* NiAg2Mn2O6 (R3): GGA-PBEsol volume per atom 11.1 Å³ per atom